DFT results

Within PBE0@PBE, the (11-20) face of wurtzite AlAs (12.0 Å thick film) is found to have an ionization potential of 6.16 eV. Experiment gives AlAs (F-43m) an ionisation energy of 6 eV.

The (110) face of gamma-CuBr (4.0 Å thick film) was studied in PBE, where its ionization potential equals 4.69 eV.